r2SCAN gives an In atom (bonded to 5 O at 2.01 to 2.33 Å) in In-Ga-Zn oxide (amorphous, 3:1:1 metal atomic ratio) (defect-free, quenched sample 4) (remark: such values missed their lab check, which had only other elements; a learned potential made the glass) a quadrupole coupling C_Q of ¹¹⁵In of -351 MHz and a field-gradient asymmetry η of 0.39. r2SCAN gives an In atom (bonded to 6 O at 2.08 to 2.44 Å) in amorphous In-Ga-Zn oxide (In:Ga:Zn = 5:1:6) (defect-free, quenched sample 1) (remark: such values missed their lab check, which had only other elements; a learned potential made the glass) a quadrupole coupling C_Q of ¹¹⁵In of -204 MHz and a field-gradient asymmetry η of 0.33. LAK on r²SCAN geometries predicts that an In atom (bonded to 5 O; 3.93 Å from the defect) at an O vacancy (charge +2; the missing O was bonded to 2 In and 2 Ga; nearest metals Ga at 2.2 Å, In at 2.3 Å, In at 2.5 Å, Ga at 2.8 Å and Zn at 3.3 Å) in amorphous In-Ga-Zn oxide (In:Ga:Zn = 4:1:1) (remark: such values missed their lab check, which had only other elements; a learned potential made the glass; includes a lasting rearrangement of the glass) has a quadrupole coupling C_Q of ¹¹⁵In of 200 MHz. r2SCAN gives an In atom (bonded to 6 O; to 5 O without the defect; 2.68 Å from the defect) at an O vacancy holding two H (charge +2; as one H on metal and a hydroxyl; the missing O was bonded to 3 Zn; nearest metals Zn at 1.8 Å, Zn at 2.2 Å, Zn at 2.5 Å, Zn at 3.2 Å and In at 3.7 Å) in amorphous InGaZnO4 generated with a cooling rate of 270 K/ps (remark: such values missed their lab check, which had only other elements; a learned potential made the glass) a quadrupole coupling C_Q of ¹¹⁵In of 214 MHz and a field-gradient asymmetry η of 0.73. r2SCAN predicts that an In atom (bonded to 5 O; 3.23 Å from the defect) at interstitial H (charge -1; as a hydroxyl; nearest metals Ga at 2.4 Å, Ga at 2.4 Å, Ga at 2.6 Å, In at 2.9 Å and In at 3.1 Å) in amorphous In-Ga-O with In:Ga = 1:1 (remark: such values missed their lab check, which had only other elements; a learned potential made the glass; it may ionize in a larger cell; metals trap two of the electrons, and in HSE06 such forms are almost never as stable as charge +1; includes a lasting rearrangement of the glass) has a quadrupole coupling C_Q of ¹¹⁵In of -251 MHz and a field-gradient asymmetry η of 0.40. HSE06 on r²SCAN geometries gives an In atom (bonded to 5 O at 2.13 to 2.20 Å) in amorphous In-Zn-O with In:Zn = 2:1 (defect-free, quenched sample 1) (remark: such values missed their lab check, which had only other elements; a learned potential made the glass) a quadrupole coupling C_Q of ¹¹⁵In of 279 MHz. HSE06 on r²SCAN geometries predicts that an In atom (bonded to 5 O; 3.36 Å from the defect) at an O vacancy (charge 0; the missing O was bonded to 1 In and 2 Ga; nearest metals Ga at 1.3 Å, Ga at 1.6 Å, In at 2.2 Å, In at 3.4 Å and Ga at 3.4 Å) in In-Ga-Zn oxide (amorphous, 1:4:1 metal atomic ratio) (remark: such values missed their lab check, which had only other elements; a learned potential made the glass) has a quadrupole coupling C_Q of ¹¹⁵In of 251 MHz. HSE06 on r²SCAN geometries predicts that an In atom (bonded to 6 O at 2.14 to 2.25 Å) in In-Ga-Zn oxide (amorphous, 10:1:1 metal atomic ratio) (defect-free, quenched sample 4) (remark: such values missed their lab check, which had only other elements; a learned potential made the glass) has a quadrupole coupling C_Q of ¹¹⁵In of 152 MHz. r²SCAN with semicore states gives an In atom (bonded to 6 O at 2.11 to 2.38 Å) in In-Ga-Zn oxide (amorphous, 2:1:2 metal atomic ratio) (defect-free, quenched sample 2) (remark: such values missed their lab check, which had only other elements; a learned potential made the glass) a quadrupole coupling C_Q of ¹¹⁵In of 162 MHz. HSE06 on r²SCAN geometries gives an In atom (bonded to 5 O; 3.47 Å from the defect) at interstitial H (charge -1; as H on metal; nearest metals Ga at 1.5 Å, Ga at 3.0 Å, In at 3.0 Å, Ga at 3.1 Å and Ga at 3.2 Å) in amorphous In-Ga-O with In:Ga = 3:1 (remark: such values missed their lab check, which had only other elements; a learned potential made the glass; usually not the lowest form at this charge) a quadrupole coupling C_Q of ¹¹⁵In of -81 MHz. LAK on r²SCAN geometries predicts that an In atom (bonded to 6 O; to 5 O without the defect; 3.82 Å from the defect) at interstitial H (charge -1; as H on metal; nearest metals Zn at 1.5 Å, In at 2.0 Å, In at 3.3 Å, Zn at 3.6 Å and In at 3.7 Å) in amorphous In-Ga-Zn oxide (In:Ga:Zn = 1:1:2) (remark: such values missed their lab check, which had only other elements; a learned potential made the glass; usually not the lowest form at this charge; includes a lasting rearrangement of the glass) has a quadrupole coupling C_Q of ¹¹⁵In of -267 MHz. LAK on r²SCAN geometries gives an In atom (bonded to 6 O; 3.90 Å from the defect) at interstitial H (charge -1; as H on metal; nearest metals In at 1.8 Å, Zn at 2.3 Å, Zn at 2.7 Å, Zn at 2.9 Å and Zn at 3.0 Å) in amorphous In-Zn-O with In:Zn = 1:1 (remark: such values missed their lab check, which had only other elements; a learned potential made the glass; usually not the lowest form at this charge; includes a lasting rearrangement of the glass) a quadrupole coupling C_Q of ¹¹⁵In of -354 MHz. HSE06 on r²SCAN geometries gives an In atom (bonded to 4 O at 2.07 to 2.09 Å) in amorphous In-Zn-O with In:Zn = 1:3 (defect-free, quenched sample 1) (remark: such values missed their lab check, which had only other elements; a learned potential made the glass; the sign means little, as η is near 1) a quadrupole coupling C_Q of ¹¹⁵In of 149 MHz. r2SCAN gives an In atom (bonded to 5 O; 2.15 Å from the defect) at an O vacancy (charge +2; the missing O was bonded to 4 In; nearest metals In at 2.1 Å, In at 2.2 Å, In at 2.3 Å, In at 2.3 Å and In at 3.4 Å) in amorphous In-Zn-O with In:Zn = 5:1 (remark: such values missed their lab check, which had only other elements; a learned potential made the glass; includes a lasting rearrangement of the glass) a quadrupole coupling C_Q of ¹¹⁵In of 244 MHz and a field-gradient asymmetry η of 0.13. r2SCAN predicts that an In atom (bonded to 5 O and 1 H; to 6 O without the defect; 2.04 Å from the defect) at an O vacancy holding one H (charge +1; as H on metal; the missing O was bonded to 1 In, 1 Ga and 1 Zn; nearest metals Zn at 1.7 Å, In at 2.1 Å, Ga at 2.5 Å, Ga at 3.0 Å and Zn at 3.6 Å) in In-Ga-Zn oxide (amorphous, 2:1:1 metal atomic ratio) (remark: such values missed their lab check, which had only other elements; a learned potential made the glass; includes a lasting rearrangement of the glass) has a quadrupole coupling C_Q of ¹¹⁵In of -134 MHz and a field-gradient asymmetry η of 0.81. LAK on r²SCAN geometries predicts that an In atom (bonded to 6 O; to 5 O without the defect; 2.82 Å from the defect) at interstitial H (charge -1; as a hydroxyl; nearest metals Zn at 2.4 Å, Zn at 2.4 Å, Zn at 2.5 Å, In at 2.8 Å and In at 2.9 Å) in In-Ga-Zn oxide (amorphous, 3:1:2 metal atomic ratio) (remark: such values missed their lab check, which had only other elements; a learned potential made the glass; metals trap two of the electrons, and in HSE06 such forms are almost never as stable as charge +1) has a quadrupole coupling C_Q of ¹¹⁵In of 218 MHz. r2SCAN predicts that an In atom (with a share of the trapped electrons; neighbours O at 2.22, 2.27, 2.29, 2.31, 2.35 and 2.44 Å; nearest metal Ga at 2.62 Å; 2.78 Å from the defect) at interstitial H (charge -1; as a hydroxyl; nearest metals Ga at 2.3 Å, Ga at 2.6 Å, Ga at 2.7 Å, In at 2.8 Å and Ga at 3.1 Å) in amorphous In-Ga oxide (In:Ga = 1:2) (remark: such values missed their lab check, which had only other elements; a learned potential made the glass; metals trap two of the electrons, and in HSE06 such forms are almost never as stable as charge +1; includes a lasting rearrangement of the glass) has a quadrupole coupling C_Q of ¹¹⁵In of -263 MHz and a field-gradient asymmetry η of 0.41. HSE06 on r²SCAN geometries predicts that an In atom (bonded to 6 O; 2.63 Å from the defect) at interstitial H (charge -1; as a hydroxyl; nearest metals In at 2.6 Å, In at 2.8 Å, In at 2.9 Å, Ga at 3.0 Å and In at 3.1 Å) in In-Ga-Zn oxide (amorphous, 2:2:1 metal atomic ratio) (remark: such values missed their lab check, which had only other elements; a learned potential made the glass; the structure isn't a minimum in HSE06; metals trap two of the electrons, and in HSE06 such forms are almost never as stable as charge +1; includes a lasting rearrangement of the glass) has a quadrupole coupling C_Q of ¹¹⁵In of 240 MHz. LAK on r²SCAN geometries predicts that an In atom (bonded to 6 O; 3.50 Å from the defect) at interstitial H (charge -1; as H on metal; nearest metals Ga at 1.7 Å, Zn at 1.8 Å, Ga at 2.2 Å, Ga at 2.6 Å and In at 3.5 Å) in amorphous In-Ga-Zn oxide (In:Ga:Zn = 1:3:6) (remark: such values missed their lab check, which had only other elements; a learned potential made the glass; usually not the lowest form at this charge) has a quadrupole coupling C_Q of ¹¹⁵In of -298 MHz. LAK on r²SCAN geometries predicts that an In atom (bonded to 5 O; to 6 O without the defect; 2.23 Å from the defect) at an O vacancy (charge +2; the missing O was bonded to 2 In and 2 Ga; nearest metals In at 2.2 Å, Ga at 2.2 Å, Ga at 2.3 Å, In at 2.4 Å and In at 3.0 Å) in In-Ga-Zn oxide (amorphous, 3:2:1 metal atomic ratio) (remark: such values missed their lab check, which had only other elements; a learned potential made the glass; includes a lasting rearrangement of the glass) has a quadrupole coupling C_Q of ¹¹⁵In of -261 MHz. LAK on r²SCAN geometries predicts that an In atom (bonded to 6 O at 2.11 to 2.23 Å) in In-Ga-Zn oxide (amorphous, 4:2:3 metal atomic ratio) (defect-free, quenched sample 6) (remark: such values missed their lab check, which had only other elements; a learned potential made the glass) has a quadrupole coupling C_Q of ¹¹⁵In of -110 MHz. r2SCAN gives an In atom (bonded to 4 O; 3.60 Å from the defect) at interstitial H (charge -1; as H on metal; nearest metals Ga at 1.7 Å, Zn at 2.0 Å, Zn at 2.4 Å, Zn at 2.8 Å and Zn at 3.2 Å) in In-Ga-Zn oxide (amorphous, 2:1:3 metal atomic ratio) (remark: such values missed their lab check, which had only other elements; a learned potential made the glass; usually not the lowest form at this charge; the sign means little, as η is near 1) a quadrupole coupling C_Q of ¹¹⁵In of 209 MHz and a field-gradient asymmetry η of 0.99. LAK on r²SCAN geometries predicts that an In atom (bonded to 6 O; 3.18 Å from the defect) at an O vacancy (charge 0; the missing O was bonded to 2 In and 1 Zn; nearest metals In at 1.4 Å, In at 2.1 Å, Zn at 2.2 Å, In at 3.2 Å and Zn at 3.3 Å) in In-Ga-Zn oxide (amorphous, 5:1:3 metal atomic ratio) (remark: such values missed their lab check, which had only other elements; a learned potential made the glass) has a quadrupole coupling C_Q of ¹¹⁵In of -87 MHz. r2SCAN gives an In atom (bonded to 5 O; 3.96 Å from the defect) (the higher in coupling of 2 such) at an O vacancy (charge 0; the missing O was bonded to 3 In; nearest metals In at 1.9 Å, In at 2.4 Å, In at 3.1 Å, In at 3.7 Å and In at 3.8 Å) in amorphous In2O3 (remark: such values missed their lab check, which had only other elements; a learned potential made the glass; the structure isn't a minimum in HSE06; it may ionize in a larger cell; includes a lasting rearrangement of the glass) a quadrupole coupling C_Q of ¹¹⁵In of 287 MHz and a field-gradient asymmetry η of 0.82. LAK on r²SCAN geometries predicts that an In atom (bonded to 5 O at 2.06 to 2.25 Å) in amorphous In-Ga-Zn oxide (In:Ga:Zn = 1:2:1) (defect-free, quenched sample 3) (remark: such values missed their lab check, which had only other elements; a learned potential made the glass) has a quadrupole coupling C_Q of ¹¹⁵In of -296 MHz.